Computed values

Compound & Space group & Method & Result \\
\hline
IrRh$_3$B$_3$ & R$\bar{3}$ & r2SCAN & color coordinate L* 74; a* 0.00; CIELAB yellow-blue coordinate b* 0.00; C* (CIELAB color) 0.00 \\
ordered Hg$_{0.5}$Cd$_{0.5}$Te$_{0.5}$S$_{0.5}$ & R3m & r²SCAN+rVV10 & imaginary dielectric function ε$_2$ (interband only) at 0.5 eV 2.2; imaginary dielectric function ε$_2$ (interband only) at 0.75 eV 1.7; imaginary dielectric function ε$_2$ (interband only) at 1 eV 1.7; imaginary dielectric function ε$_2$ (interband only) at 1.25 eV 1.8; imaginary dielectric function ε$_2$ (interband only) at 1.5 eV 1.8; imaginary dielectric function ε$_2$ (interband only) at 2 eV 3.1 \\
Ag$_2$IrBa$_4$ & C2/m & r2SCAN & imaginary dielectric function ε$_2$ (interband only) at 3 eV 8.4; imaginary dielectric function ε$_2$ (interband only) at 5 eV 2.4 \\
Ti$_2$Sc$_2$CSb$_2$ & I4/mmm & r2SCAN & average volume per atom 18.8 Å³/atom \\